At the r2SCAN level, L10 IrTa shows a net magnetization of 0.00 μB/atom.